Compound & Space group & Functional & Result & experiment \\
\hline
Zn3Pt2Pd & #123 & DFT-r2SCAN & unscreened plasma frequency 7.28 eV; √⟨v_F²⟩ 11.9 ×10⁵ m/s; product of resistivity and mean free path 11.5 ×10⁻¹⁶ Ω m²; plasma frequency along the direction where it is lowest 6.55 eV; maximum Drude plasma frequency 8.55 eV; resistivity scaling figure of merit ρλ for the best axis 8.50 ×10⁻¹⁶ Ω m² & - \\
Cu2LaCaO5 & #123 & DFT-r2SCAN & unscreened plasma frequency 1.13 eV; √⟨v_F²⟩ 2.80 ×10⁵ m/s; product of resistivity and mean free path 112 ×10⁻¹⁶ Ω m²; plasma frequency along the direction where it is lowest 0.78 eV; maximum Drude plasma frequency 1.26 eV; resistivity scaling figure of merit ρλ for the best axis 86.5 ×10⁻¹⁶ Ω m² & - \\
AlGa2Y2 & #127 & DFT-r2SCAN & unscreened plasma frequency 3.61 eV; √⟨v_F²⟩ 4.64 ×10⁵ m/s; product of resistivity and mean free path 18.5 ×10⁻¹⁶ Ω m²; plasma frequency along the direction where it is lowest 3.48 eV; maximum Drude plasma frequency 3.67 eV; resistivity scaling figure of merit ρλ for the best axis 18.2 ×10⁻¹⁶ Ω m² & - \\
CuNi3 & #65 & DFT-r2SCAN & unscreened plasma frequency 6.43 eV; √⟨v_F²⟩ 4.17 ×10⁵ m/s; product of resistivity and mean free path 6.11 ×10⁻¹⁶ Ω m²; plasma frequency along the direction where it is lowest 6.18 eV; maximum Drude plasma frequency 6.88 eV; resistivity scaling figure of merit ρλ for the best axis 5.04 ×10⁻¹⁶ Ω m² & - \\
MnVTa2 & #123 & DFT-r2SCAN & unscreened plasma frequency 4.72 eV; √⟨v_F²⟩ 4.29 ×10⁵ m/s; product of resistivity and mean free path 10.3 ×10⁻¹⁶ Ω m²; plasma frequency along the direction where it is lowest 4.40 eV; maximum Drude plasma frequency 4.88 eV; resistivity scaling figure of merit ρλ for the best axis 9.93 ×10⁻¹⁶ Ω m² & - \\
ZrMg6Ca & #187 & DFT-r2SCAN & unscreened plasma frequency 3.15 eV; √⟨v_F²⟩ 3.53 ×10⁵ m/s; product of resistivity and mean free path 19.9 ×10⁻¹⁶ Ω m²; plasma frequency along the direction where it is lowest 2.76 eV; maximum Drude plasma frequency 3.33 eV; resistivity scaling figure of merit ρλ for the best axis 19.1 ×10⁻¹⁶ Ω m² & - \\
La4GeSe2S & Imma & r2SCAN+rVV10 & unscreened plasma frequency 3.62 eV; √⟨v_F²⟩ 5.97 ×10⁵ m/s; product of resistivity and mean free path 23.2 ×10⁻¹⁶ Ω m²; plasma frequency along the direction where it is lowest 3.57 eV; maximum Drude plasma frequency 3.66 eV; resistivity scaling figure of merit ρλ for the best axis 22.6 ×10⁻¹⁶ Ω m² & - \\
Ti12Sb3Te & #47 & DFT-r2SCAN & unscreened plasma frequency 2.57 eV; √⟨v_F²⟩ 2.49 ×10⁵ m/s; product of resistivity and mean free path 20.4 ×10⁻¹⁶ Ω m²; plasma frequency along the direction where it is lowest 2.55 eV; maximum Drude plasma frequency 2.59 eV; resistivity scaling figure of merit ρλ for the best axis 20.1 ×10⁻¹⁶ Ω m² & - \\
TiBaSe3 & #20 & r2SCAN+rVV10 & unscreened plasma frequency 0.67 eV; √⟨v_F²⟩ 2.94 ×10⁵ m/s; product of resistivity and mean free path 334 ×10⁻¹⁶ Ω m²; plasma frequency along the direction where it is lowest 0.58 eV; maximum Drude plasma frequency 0.82 eV; resistivity scaling figure of merit ρλ for the best axis 237 ×10⁻¹⁶ Ω m² & - \\
Fe3Ni2 & P4/mmm & DFT-r2SCAN & unscreened plasma frequency 6.80 eV; √⟨v_F²⟩ 5.46 ×10⁵ m/s; product of resistivity and mean free path 7.39 ×10⁻¹⁶ Ω m²; plasma frequency along the direction where it is lowest 6.48 eV; maximum Drude plasma frequency 6.95 eV; resistivity scaling figure of merit ρλ for the best axis 6.22 ×10⁻¹⁶ Ω m² & - \\
Ni2Zn13 & P-1 & DFT-r2SCAN & unscreened plasma frequency 5.92 eV; √⟨v_F²⟩ 8.47 ×10⁵ m/s; product of resistivity and mean free path 12.6 ×10⁻¹⁶ Ω m²; plasma frequency along the direction where it is lowest 5.35 eV; maximum Drude plasma frequency 6.57 eV; resistivity scaling figure of merit ρλ for the best axis 11.0 ×10⁻¹⁶ Ω m² & - \\
Be2PtNb2 & #127 & DFT-r2SCAN & unscreened plasma frequency 2.92 eV; √⟨v_F²⟩ 3.09 ×10⁵ m/s; product of resistivity and mean free path 21.0 ×10⁻¹⁶ Ω m²; plasma frequency along the direction where it is lowest 2.56 eV; maximum Drude plasma frequency 3.54 eV; resistivity scaling figure of merit ρλ for the best axis 15.2 ×10⁻¹⁶ Ω m² & - \\
Cu3HfSc2 & #65 & DFT-r2SCAN & unscreened plasma frequency 4.46 eV; √⟨v_F²⟩ 4.15 ×10⁵ m/s; product of resistivity and mean free path 10.8 ×10⁻¹⁶ Ω m²; plasma frequency along the direction where it is lowest 4.21 eV; maximum Drude plasma frequency 4.81 eV; resistivity scaling figure of merit ρλ for the best axis 9.92 ×10⁻¹⁶ Ω m² & - \\
Al3RuBa & #221 & DFT-r2SCAN & unscreened plasma frequency 3.04 eV; √⟨v_F²⟩ 4.63 ×10⁵ m/s; product of resistivity and mean free path 25.5 ×10⁻¹⁶ Ω m² & - \\
PrAlSi2 & P-3m1 & DFT-r2SCAN & unscreened plasma frequency 3.81 eV; √⟨v_F²⟩ 6.75 ×10⁵ m/s; product of resistivity and mean free path 25.3 ×10⁻¹⁶ Ω m²; plasma frequency along the direction where it is lowest 1.84 eV; maximum Drude plasma frequency 4.48 eV; resistivity scaling figure of merit ρλ for the best axis 18.5 ×10⁻¹⁶ Ω m² & - \\
C40 NbSi2 & #181 & DFT-r2SCAN & unscreened plasma frequency 3.44 eV; √⟨v_F²⟩ 4.46 ×10⁵ m/s; product of resistivity and mean free path 20.2 ×10⁻¹⁶ Ω m²; plasma frequency along the direction where it is lowest 3.11 eV; maximum Drude plasma frequency 4.02 eV; resistivity scaling figure of merit ρλ for the best axis 19.9 ×10⁻¹⁶ Ω m² & plasma energy = 2.3 eV (optical) \\